formula & space group & system & functional & result \\
\hline
VW$_{2}$B$_{2}$ & P4/mbm & Ga$_{\mathrm{B}}$, on 1 of 12 sublattice sites & MS0 & electronic DOS in a window of about ±0.4 eV centered on the Fermi energy 0.416 states/eV per atom \\
Ba2Cu4SnGe3 & P-4m2 & neutral Ge vacancy (4-fold site), 30-atom cell & r2SCAN & electronic DOS in a window of about ±0.4 eV centered on the Fermi energy 0.495 states/eV per atom \\
BaCu$_{2}$Sb$_{2}$ & P4/nmm & - & HSE12s & electronic DOS in a window of about ±0.4 eV centered on the Fermi energy 0.265 states/eV per atom \\
MgCu$_{2}$O$_{4}$ & Imma & Li$_{\mathrm{i}}$ (q = 0), calculated in a cell of 28 atoms & PBEsol & electronic DOS in a window of about ±0.4 eV centered on the Fermi energy 0.526 states/eV per atom; spin polarisation in the vicinity of the Fermi level -18.77 %; net magnetic moment of the simulation cell (spin only) 3.312 μ_B; largest local magnetic moment (spin contribution) 0.845 μ_B \\
Sr3LaFe4O12 & Im-3m & neutral C interstitial, 40-atom cell & r2SCAN+rVV10 & electronic DOS in a window of about ±0.4 eV centered on the Fermi energy 0.248 states/eV per atom; spin polarisation in the vicinity of the Fermi level -36.23 %; largest local magnetic moment (spin contribution) 3.683 μ_B \\
Y6RhIn2 & P-62m & neutral Y vacancy (14-fold site), 27-atom cell & r2SCAN & electronic DOS in a window of about ±0.4 eV centered on the Fermi energy 1.081 states/eV per atom \\
V2PdAg & C2/m & - & r2SCAN+rVV10 & electronic DOS in a window of about ±0.4 eV centered on the Fermi energy 1.024 states/eV per atom \\
Y$_{3}$Ni$_{8}$Ag & Cm & Y$_{\mathrm{Ni}}$ (q = 0) (site 2 of 4), calculated in a cell of 36 atoms & r2SCAN+rVV10 & electronic DOS in a window of about ±0.4 eV centered on the Fermi energy 0.715 states/eV per atom \\